Simulation summary

La$_{3}$Pb$_{7}$ in Cmmm was studied in DFT (LDA), where its DOS within ~0.2 eV of E$_{F}$ equals 0.491 states/eV per atom.
Within DFT-r2SCAN, TiPdSi$_{2}$ in Pmn2$_{1}$ is found to have a DOS within ~0.2 eV of E$_{F}$ of 0.371 states/eV per atom.